We ran r2SCAN on r2SCAN+rVV10 geometries on a surface W atom (bonded to 10 W, and to N of the adsorbate; 0.2 Å above the adsorbate-free surface's top heavy atom) beside intact adsorbed HfCp(NMe2)3 on pristine tungsten (110) substrate (coverage 0.88 per nm²) (remark: partly dissociated, with a bond stretched by over 18%) and found that its ground-state partial charge on W from Bader analysis is 0.27 e and its W Bader charge (core-hole state, incl. hole charge) is -0.34 e.